Simulation summary

## amorphous In-Ga-Zn oxide (In:Ga:Zn = 2:2:1), Ga atom (bonded to 5 O; to 4 O without the defect; 3.98 Å from the defect) at interstitial H (charge -1; as H on metal; nearest metals Zn at 1.6 Å, In at 2.0 Å, In at 3.3 Å, Ga at 3.4 Å and In at 3.6 Å)
LAK on r²SCAN geometries results
remark: such values missed their lab check; a learned potential made the glass; usually not the lowest form at this charge; includes a lasting rearrangement of the glass
gallium-71 quadrupolar coupling C_Q: 8.3 MHz

## a-InGaO (In:Ga = 1:1), Ga atom (bonded to 4 O; 2.82 Å from the defect) at interstitial H (charge -1; as a hydroxyl; nearest metals Ga at 2.4 Å, In at 2.6 Å, In at 2.7 Å, Ga at 2.8 Å and Ga at 2.9 Å)
LAK on r²SCAN geometries results
remark: such values missed their lab check; a learned potential made the glass; the structure isn't a minimum in HSE06; metals trap two of the electrons, and in HSE06 such forms are almost never as stable as charge +1; includes a lasting rearrangement of the glass
gallium-71 quadrupolar coupling C_Q: 12.2 MHz

## a-InGaO (In:Ga = 1:2), Ga atom (bonded to 6 O; 3.91 Å from the defect) at interstitial H (charge -1; as H on metal; nearest metals In at 1.8 Å, Ga at 1.9 Å, Ga at 3.2 Å, In at 3.3 Å and Ga at 3.7 Å)
HSE06 on r²SCAN geometries results
remark: such values missed their lab check; a learned potential made the glass; usually not the lowest form at this charge
gallium-71 quadrupolar coupling C_Q: -20.6 MHz

## amorphous InGaZnO_x (In/Ga/Zn molar ratio 1/1/2), Ga atom (bonded to 4 O; 3.21 Å from the defect) at interstitial H (charge -1; as H on metal; nearest metals Ga at 1.6 Å, Zn at 1.9 Å, Zn at 2.3 Å, In at 3.0 Å and Zn at 3.2 Å)
DFT-r2SCAN results
remark: such values missed their lab check; a learned potential made the glass; usually not the lowest form at this charge; includes a lasting rearrangement of the glass
gallium-71 quadrupolar coupling C_Q: -13.0 MHz
asymmetry parameter of the nuclear quadrupole interaction: 0.82